{"compound": "GaIn5As2P4", "space_group": "#1", "system": "uniaxial ε_[010] = -3%, ε⊥ = 0", "method": "DFT (PBEsol)", "nearest-neighbor distance averaged over all atoms [Å]": 2.455, "shortest bond length from P to its first coordination sphere [Å]": 2.338, "longest P–neighbour distance in the first coordination sphere [Å]": 2.543}
{"compound": "GaScN2", "space_group": "#166", "system": "+1% biaxial (0001) strain at constant perpendicular cell length", "method": "DFT (PBE)", "nearest-neighbor distance averaged over all atoms [Å]": 2.204, "shortest bond length from Sc to its first coordination sphere [Å]": 2.239, "longest Sc–neighbour distance in the first coordination sphere [Å]": 2.239}
{"compound": "Hf2CdMgO6", "space_group": "#146", "system": "shear strain of +1.12% between the [0001] and [11-20] directions", "method": "DFT (PBEsol)", "nearest-neighbor distance averaged over all atoms [Å]": 2.052, "shortest bond length from Hf to its first coordination sphere [Å]": 2.025, "longest Hf–neighbour distance in the first coordination sphere [Å]": 2.149}
{"compound": "AlMo3C2 MAX phase", "system": "+2.4% biaxial (0001) strain at constant perpendicular cell length", "method": "r2SCAN meta-GGA", "nearest-neighbor distance averaged over all atoms [Å]": 2.253, "shortest bond length from Mo to its first coordination sphere [Å]": 2.105, "longest Mo–neighbour distance in the first coordination sphere [Å]": 2.224}
{"compound": "InPd6Fe", "space_group": "#123", "system": "constrained to the FePd6Au lattice", "method": "DFT (PBE)", "nearest-neighbor distance averaged over all atoms [Å]": 2.739, "In-site bond length averaged over the 12 nearest neighbours [Å]": 2.836}
{"compound": "ScB5P6", "space_group": "#189", "system": "constrained to the AlB5P6 lattice", "method": "PBE+D3(BJ)", "nearest-neighbor distance averaged over all atoms [Å]": 1.884, "Sc-site bond length averaged over the 3 nearest neighbours [Å]": 2.303}
{"compound": "Ba2CeZrO6", "space_group": "P4/mmm", "system": "+2.4% uniaxial strain along [110], other dimensions held", "method": "DFT (PBEsol)", "nearest-neighbor distance averaged over all atoms [Å]": 2.305, "shortest bond length from Ba to its first coordination sphere [Å]": 3.044, "longest Ba–neighbour distance in the first coordination sphere [Å]": 3.085}
{"compound": "PtCoFe6", "space_group": "#123", "system": "+3% biaxial (001) strain at constant perpendicular cell length", "method": "DFT (PBEsol)", "nearest-neighbor distance averaged over all atoms [Å]": 2.512, "shortest bond length from Fe to its first coordination sphere [Å]": 2.492, "longest Fe–neighbour distance in the first coordination sphere [Å]": 3.023}